{"formula": "LiDyO2", "sg": "Pnma", "xc": "r2SCAN", "root-mean-square displacement of lithium atoms along a at 298 K [Å]": 0.106, "rms displacement of Li along the b axis at 298 K [Å]": 0.141, "root-mean-square displacement of lithium along the c axis at 298 K [Å]": 0.093, "root-mean-square displacement of dysprosium atoms along a at 298 K [Å]": 0.065, "rms displacement of Dy along the b axis at 298 K [Å]": 0.061, "root-mean-square displacement of dysprosium along the c axis at 298 K [Å]": 0.071}
{"formula": "C4H8CuF2N2O2", "sg": "P2_1/c", "xc": "r2SCAN+rVV10", "root-mean-square displacement of copper atoms along a at 298 K [Å]": 0.138, "rms displacement of Cu along the b axis at 298 K [Å]": 0.119, "root-mean-square displacement of copper along the c axis at 298 K [Å]": 0.119, "root-mean-square displacement of carbon atoms along a at 298 K [Å]": 0.141, "rms displacement of C along the b axis at 298 K [Å]": 0.196, "root-mean-square displacement of carbon along the c axis at 298 K [Å]": 0.155}
{"formula": "ZnNiTiO4", "sg": "Imma", "xc": "r2SCAN+U", "root-mean-square displacement of titanium atoms along a at 298 K [Å]": 0.092, "rms displacement of Ti along the b axis at 298 K [Å]": 0.073, "root-mean-square displacement of titanium along the c axis at 298 K [Å]": 0.066, "root-mean-square displacement of oxygen atoms along a at 298 K [Å]": 0.073, "rms displacement of O along the b axis at 298 K [Å]": 0.070, "root-mean-square displacement of oxygen along the c axis at 298 K [Å]": 0.071}
{"formula": "BaSi6N8", "sg": "Imm2", "xc": "r2SCAN", "root-mean-square displacement of barium atoms along a at 298 K [Å]": 0.086, "rms displacement of Ba along the b axis at 298 K [Å]": 0.084, "root-mean-square displacement of barium along the c axis at 298 K [Å]": 0.089, "root-mean-square displacement of silicon atoms along a at 298 K [Å]": 0.053, "rms displacement of Si along the b axis at 298 K [Å]": 0.055, "root-mean-square displacement of silicon along the c axis at 298 K [Å]": 0.051}